1. NaTaN₂ (No. 166), hole-type charge carriers: HSE06 + spin-orbit coupling Seebeck coefficient at 300 K (doping 1e+18 per cm³) 479 μV/K, Seebeck coefficient at 300 K (doping 1e+19 per cm³) 284 μV/K, Seebeck coefficient at 300 K (doping 1e+20 per cm³) 112 μV/K, Seebeck coefficient at 300 K (doping 1e+21 per cm³) 59 μV/K
2. Li2Sr6Cr2ON8 (P-1), holes: HSE06 + spin-orbit coupling Seebeck coefficient at 900 K (doping 1e+18 per cm³) 793 μV/K, Seebeck coefficient at 900 K (doping 1e+19 per cm³) 595 μV/K, Seebeck coefficient at 900 K (doping 1e+20 per cm³) 397 μV/K, Seebeck coefficient at 900 K (doping 1e+21 per cm³) 199 μV/K
3. CaBi₂O₄ (No. 12): DFT (r2SCAN) strongest infrared line 254 cm-1, strongest infrared line's intensity 2018 km/mol, total infrared intensity 5905 km/mol, highest polar longitudinal frequency 576 cm-1
4. SrNiGe₃ (No. 107): DFT (r2SCAN) resistivity rise at 300 K 0.36 % per K, resistivity at 77 K 3.3 μΩ cm, resistivity of 8nm wire along best of three axes at 300 K 33 μΩ cm, current weighted mean free path at 300 K 8.2 nm, Drude lifetime at 300 K 10 fs, electronic thermal conductivity by Wiedemann Franz at 300 K 36 W/(m K)
5. NbSiAs (No. 129), negative charge carriers (e⁻): r2SCAN + spin-orbit coupling (remark: The undoped crystal's own electrons and holes change the coefficient by 10 μV/K or more up to 10²¹ per cm³ at 300 K, up to 10²¹ at 600 K and up to 10²¹ at 900 K, and the second set's often at heavier doping and lower temperature too. Those values, of which some even have their sign reversed, hang on the overlap, and on giving electrons and holes the same relaxation time. r2SCAN can close a real gap. HSE06 gives these bands no gap) Seebeck coefficient at 900 K (doping 1e+18 per cm³) -10 μV/K, Seebeck coefficient at 900 K (doping 1e+19 per cm³) -10 μV/K, Seebeck coefficient at 900 K (doping 1e+20 per cm³) -13 μV/K, Seebeck coefficient at 900 K (doping 1e+21 per cm³) -31 μV/K
6. Mg2SiO4 (Fd-3m): DFT (r2SCAN) highest mode slope 4.6 cm-1/GPa, highest mode Gruneisen parameter 1.06, least Gruneisen parameter of modes from 50 cm-1 0.71, bulk modulus 192 GPa [observed: bulk modulus = 184 GPa (γ (γ-spinel), adiabatic)]
7. ZnNiF₄ (No. 65), temperature: 300 K: r2SCAN+U lattice thermal conductivity 11 W/(m K), isotopically pure lattice thermal conductivity 11 W/(m K), lattice thermal conductivity in 100 nm grains 8.2 W/(m K), lattice thermal diffusivity 3.4 mm²/s, isochoric heat capacity 3.11 MJ/(m³ K), heat capacity weighted anharmonic linewidth percent of frequency 2.1
8. Gd₂Mg₃Ni₂ (No. 65): DFT-PBEsol resistivity at 300 K (a) 21 μΩ cm, resistivity at 300 K (b) 43 μΩ cm, resistivity at 300 K (c) 23 μΩ cm
9. Sr₂CaAs₂ (No. 72), hole-type charge carriers: HSE06 + spin-orbit coupling Seebeck coefficient at 600 K (doping 1e+18 per cm³) 599 μV/K, Seebeck coefficient at 600 K (doping 1e+19 per cm³) 402 μV/K, Seebeck coefficient at 600 K (doping 1e+20 per cm³) 221 μV/K, Seebeck coefficient at 600 K (doping 1e+21 per cm³) 96 μV/K
10. BaPdSb₂ (No. 63): PBEsol + spin-orbit coupling plasma energy 3.4 eV, root mean square Fermi speed 0.63 ×10⁶ m/s, coupling weighted logarithmic mean phonon energy 8.9 meV, coupling weighted root mean square phonon energy 11 meV, lambda times mean square phonon energy 45 meV², phonon energy below which half of lambda lies 8.7 meV
11. MgInF₅ (No. 15): DFT (r2SCAN) electronic permittivity 2.11, ionic permittivity 5.16, refractive index 1.45, birefringence 0.018, reflectance below the gap 0.034, electronic polarisability 5.90 Å³ per formula unit
12. Hg₃Se₂S (No. 9): r2SCAN + spin-orbit coupling (remark: The undoped crystal's own electrons and holes change the coefficient by 10 μV/K or more up to 10¹⁹ per cm³ at 300 K, up to 10²⁰ at 600 K and up to 10²⁰ at 900 K, and the second set's often at heavier doping and lower temperature too. Those values, of which some even have their sign reversed, hang on the gap, and on giving electrons and holes the same relaxation time. r2SCAN can close a real gap. HSE06 gives these bands no gap) undoped Seebeck coefficient (best conducting, 300 K) -48 μV/K, undoped Seebeck coefficient (best conducting, 600 K) -39 μV/K, undoped Seebeck coefficient (best conducting, 900 K) -31 μV/K, undoped Seebeck coefficient (second, 300 K) -54 μV/K, undoped Seebeck coefficient (second, 600 K) -43 μV/K, undoped Seebeck coefficient (second, 900 K) -34 μV/K
13. Ba₂Ag₂TeSeF₂ (No. 99): DFT (r2SCAN) static dielectric constant 14
14. BaYSi4N7 (P63mc): DFT (r2SCAN) strongest infrared line 787 cm-1, strongest infrared line's intensity 3680 km/mol, total infrared intensity 16606 km/mol, highest polar longitudinal frequency 1055 cm-1
15. Ba3CaSn2 (Ibam): DFT (r2SCAN) mean on site force constant (Ba) 42 N/m, mean on site force constant (Ca) 54 N/m, mean on site force constant (Sn) 55 N/m
16. Gd2W2O9 (P21/c), at 300 K: DFT (r2SCAN) median speed (heat carriers along the best direction) 2.3 km/s, median lifetime (heat carriers along the best direction) 12 ps
17. SrPtTeO₆ (No. 149): DFT (r2SCAN) (remark: signs depend on the cell's orientation) ions' part of the Pockels coefficient (r22) 0.00 pm/V, ions' part of the Pockels coefficient (r41) -0.07 pm/V
18. C₈H₈CaO₈ (No. 2), hole-type charge carriers: HSE06 + spin-orbit coupling (remark: The holes are so heavy that they may hop rather than move in bands, which the calculation assumes) Seebeck coefficient at 900 K (doping 1e+18 per cm³) 767 μV/K, Seebeck coefficient at 900 K (doping 1e+19 per cm³) 568 μV/K, Seebeck coefficient at 900 K (doping 1e+20 per cm³) 369 μV/K, Seebeck coefficient at 900 K (doping 1e+21 per cm³) 166 μV/K
19. La₂Hf₂O₇ (No. 36): DFT (r2SCAN) (remark: signs depend on the cell's orientation) piezoelectric stress coefficient (e15) 0.12 C/m², piezoelectric stress coefficient (e24) 0.41 C/m², piezoelectric stress coefficient (e31) -0.09 C/m², piezoelectric stress coefficient (e32) 3.43 C/m², piezoelectric stress coefficient (e33) 1.39 C/m²
20. BS₂ (No. 14), negative charge carriers (e⁻): r2SCAN + spin-orbit coupling highest power factor over relaxation time (300 K) 24 ×10¹⁰ W/(m K² s), highest power factor over relaxation time (600 K) 47 ×10¹⁰ W/(m K² s), highest power factor over relaxation time (900 K) 54 ×10¹⁰ W/(m K² s)
21. tetragonal BaMoO₄: DFT (r2SCAN) band edge's slope at 300 K (conduction edge at a fixed lattice) -0.77 meV/K, band edge's zero point shift (conduction edge at a fixed lattice) -370 meV, band edge's shift at 300 K (conduction edge at a fixed lattice) -512 meV
22. Zn₂Sn₂Sb₃As (No. 5), hole-type charge carriers: r2SCAN + spin-orbit coupling (remark: The undoped crystal's own electrons and holes change the coefficient by 10 μV/K or more up to 10¹⁸ per cm³ at 300 K, up to 10¹⁹ at 600 K and up to 10²⁰ at 900 K, and the second set's often at heavier doping and lower temperature too. Those values, of which some even have their sign reversed, hang on the gap, and on giving electrons and holes the same relaxation time. r2SCAN usually makes a gap too narrow. HSE06 gives these bands a gap of 0.35 eV) highest power factor over relaxation time (with a coefficient of at least 100 microvolt per K, 300 K) 3.9 ×10¹⁰ W/(m K² s), highest power factor over relaxation time (with a coefficient of at least 100 microvolt per K, 600 K) 14 ×10¹⁰ W/(m K² s), highest power factor over relaxation time (with a coefficient of at least 100 microvolt per K, 900 K) 33 ×10¹⁰ W/(m K² s)
23. Li4TaO5 (I4/m): DFT (r2SCAN) (remark: has imaginary modes) most imaginary phonon frequency -211 cm-1
24. ZrS₂ (No. 166): r2SCAN+rVV10 and r2SCAN strongest infrared line 161 cm-1, strongest infrared line's intensity 2397 km/mol, total infrared intensity 2498 km/mol, highest polar longitudinal frequency 349 cm-1